r2SCAN+rVV10 run on α-cristobalite SiO2(101) slab terminated by 4.9 single Si–OH groups per nm² of surface, etch step (*O)SiF(CH3)2 + H2O(g) → *OH + SiF(CH3)2(OH)(g) (H2O breaking the last Si-O back bond), A_cell = 1.63 nm² (remark: charges from the smooth valence density) finished: partial charge (Bader) on the reacting silicon at the transition state = 2.99 e, partial charge (Bader) on the reacting hydrogen at the transition state = 0.67 e